DFT results

Formula & Symmetry & Case & Method & Calculated minimum direct energy gap [eV] \\
\hline
ordered Zn$_{2}$AsI$_{0.5}$Br$_{0.5}$ & I$\bar{4}$, tetragonal & +0.8% biaxial strain in the (100) plane & GW (G0W0@HSE06) & 2.578 \\
ordered PbS$_{0.5}$Se$_{0.25}$Te$_{0.25}$ & R3m, rhombohedral & - & HSE06 & 0.794 \\